Calculated properties

formula, symmetry, method, result
tetragonal GeNb2SiY2, P4mm, DFT-r2SCAN, absorptive part of the interband relative permittivity at 0.5 eV 24; absorptive part of the interband relative permittivity at 0.75 eV 17; absorptive part of the interband relative permittivity at 1 eV 15; absorptive part of the interband relative permittivity at 1.25 eV 17; absorptive part of the interband relative permittivity at 1.5 eV 19; absorptive part of the interband relative permittivity at 2 eV 18
cubic CuMgNbPt, F-43m, DFT-r2SCAN, absorptive part of the interband relative permittivity at 0.5 eV 25; absorptive part of the interband relative permittivity at 0.75 eV 32; absorptive part of the interband relative permittivity at 1 eV 39; absorptive part of the interband relative permittivity at 1.25 eV 62; absorptive part of the interband relative permittivity at 1.5 eV 49; absorptive part of the interband relative permittivity at 2 eV 23
chi-phase Re24Ti5, -, DFT-r2SCAN, absorptive part of the interband relative permittivity at 0.5 eV 77; absorptive part of the interband relative permittivity at 0.75 eV 53; absorptive part of the interband relative permittivity at 1 eV 54; absorptive part of the interband relative permittivity at 1.25 eV 44; absorptive part of the interband relative permittivity at 1.5 eV 40; absorptive part of the interband relative permittivity at 2 eV 41
orthorhombic GeNb, P2_12_12_1, DFT-r2SCAN, absorptive part of the interband relative permittivity at 0.5 eV 58; absorptive part of the interband relative permittivity at 0.75 eV 45; absorptive part of the interband relative permittivity at 1 eV 37; absorptive part of the interband relative permittivity at 1.25 eV 34; absorptive part of the interband relative permittivity at 1.5 eV 32; absorptive part of the interband relative permittivity at 2 eV 22
rhombohedral Ca2GaPt, R3m, r2SCAN+rVV10, absorptive part of the interband relative permittivity at 0.5 eV 91; absorptive part of the interband relative permittivity at 0.75 eV 25; absorptive part of the interband relative permittivity at 1 eV 11; absorptive part of the interband relative permittivity at 1.25 eV 9.9; absorptive part of the interband relative permittivity at 1.5 eV 8.2; absorptive part of the interband relative permittivity at 2 eV 6.5
MgIn3Sn2, Cmmm, DFT-r2SCAN, absorptive part of the interband relative permittivity at 3 eV 6.3; absorptive part of the interband relative permittivity at 5 eV 1.3
cubic InIr4Y, F-43m, DFT-r2SCAN, absorptive part of the interband relative permittivity at 3 eV 13; absorptive part of the interband relative permittivity at 5 eV 9.2
cubic perovskite O3PbV, -, r2SCAN+U, absorptive part of the interband relative permittivity at 3 eV 3.9; absorptive part of the interband relative permittivity at 5 eV 8.4